DFT results

B3LYP predicts that NaMg2Ta3O10 in P4/mmm has a computed band gap of 3.33 eV.